Computed values

We ran DFT (PBE) on CuO (space group P42/mmc) (+3% biaxial strain in the (001) plane, other dimensions held) (remark: doubtful) and found that its average in-plane normal stress (+ tensile, − compressive) is 7.105 GPa.

We ran DFT (r2SCAN) on Sr2HfFeO6 (space group Fm-3m, #225) (+1.6% equibiaxial strain in (001), other strain components zero) and found that its average in-plane normal stress (+ tensile, − compressive) is -0.476 GPa.

When tetragonal PbTiO3 (+2% (001) biaxial strain) is calculated with DFT (PBEsol) (remark: doubtful), the average in-plane normal stress (+ tensile, − compressive) is 3.831 GPa.

When Ag3CuAl8 (space group C222, #21) (-0.8% (001) biaxial strain) is calculated with DFT (PBE), the average in-plane normal stress (+ tensile, − compressive) is -1.134 GPa.

When W2MoO9 (space group Cmmm) (-4.5% biaxial strain in the (010) plane) is calculated with DFT (PBEsol), the average in-plane normal stress (+ tensile, − compressive) is -26.76 GPa.

We ran DFT (r2SCAN) on Hf3NbO8 (space group Pm-3m, #221) (+3% (001) biaxial strain) and found that its average in-plane normal stress (+ tensile, − compressive) is 17.78 GPa.

When WO3 (space group P4/nmm) (-1% biaxial strain in the (001) plane) is calculated with DFT (PBEsol), the average in-plane normal stress (+ tensile, − compressive) is -4.686 GPa.

When TaNbRu2 (space group P4/mmm, #123) (-3.6% (001) biaxial strain) is calculated with LAK, the average in-plane normal stress (+ tensile, − compressive) is -13.94 GPa.

When Zr2WVO8 (space group Cmmm, #65) (-1.5% (001) biaxial strain) is calculated with MACE-MPA-0 (machine-learned potential), the average in-plane normal stress (+ tensile, − compressive) is -3.659 GPa.

When Ge2STe (space group Pm, #6) (+1.6% (100) biaxial strain) is calculated with DFT (PBE), the average in-plane normal stress (+ tensile, − compressive) is 0.728 GPa and the mh* (harmonic average over directions) is 0.836 m₀.

We ran DFT (PBE) on AuZn2Ga2 (space group Ccc2) (-1% biaxial strain in the (010) plane) (remark: doubtful) and found that its average in-plane normal stress (+ tensile, − compressive) is -0.719 GPa.

When W2Mo3N5 (space group P-6m2, #187) (-0.8% (0001) biaxial strain) is calculated with DFT (PBEsol), the average in-plane normal stress (+ tensile, − compressive) is -5.497 GPa.

We ran DFT (PBE) on Ta2Nb2CN3 (space group P-6m2) (+0.8% biaxial strain in the (0001) plane) and found that its average in-plane normal stress (+ tensile, − compressive) is 3.390 GPa.

We ran DFT (PBEsol) on Ge4Si (space group Imma, #74) (+3% equibiaxial strain in (001), other strain components zero) and found that its average in-plane normal stress (+ tensile, − compressive) is 4.406 GPa.

When Heusler TiFe2Sn (space group Fm-3m) (+1% biaxial strain in the (001) plane, other dimensions held) is calculated with DFT (PBEsol), the average in-plane normal stress (+ tensile, − compressive) is 4.662 GPa.

We ran DFT (PBE) on In2AlGaO6 (space group R3, #146) (-3% (0001) biaxial strain) and found that its average in-plane normal stress (+ tensile, − compressive) is -13.10 GPa.

We ran DFT (PBE) on ZnSiO3 (space group C2/m) (-2.4% biaxial strain in the (010) plane, other dimensions held) and found that its average in-plane normal stress (+ tensile, − compressive) is -11.46 GPa.

When GeSi2O6 (space group C222) (-0.8% biaxial strain in the (001) plane) is calculated with DFT (PBE), the average in-plane normal stress (+ tensile, − compressive) is -0.783 GPa.

We ran DFT (PBEsol) on SnGe7 (space group P3m1, #156) (+3% equibiaxial strain in (0001), other strain components zero) and found that its average in-plane normal stress (+ tensile, − compressive) is 4.078 GPa.

When FeGa3 (space group P42/mnm, #136) (+3% equibiaxial strain in (001), other strain components zero) is calculated with DFT (PBE), the average in-plane normal stress (+ tensile, − compressive) is 6.489 GPa.

We ran DFT (r2SCAN) on YAl3O6 (space group C2/m) (-3.6% biaxial strain in the (001) plane, other dimensions held) and found that its average in-plane normal stress (+ tensile, − compressive) is -17.95 GPa.

We ran DFT (PBEsol) on BaSrZr2O6 (space group P4/mmm, #123) (+3.6% equibiaxial strain in (001), other strain components zero) and found that its average in-plane normal stress (+ tensile, − compressive) is 11.93 GPa.

When GeSi2N4 (space group R3m, #160) (+3.6% equibiaxial strain in (11-20), other strain components zero) is calculated with DFT-LDA, the average in-plane normal stress (+ tensile, − compressive) is 23.14 GPa.

We ran DFT (PBEsol) on Zn2HfSnO6 (space group R3) (+2% biaxial strain in the (0001) plane) (remark: doubtful) and found that its average in-plane normal stress (+ tensile, − compressive) is 6.601 GPa.